Al4Li9 (C2/m) was studied in DFT-PBE, where its formation energy equals -0.2 eV per atom.
Within DFT (r2SCAN), TlMnAs (P4/mmm) is found to have a formation energy of -0.3 eV per atom.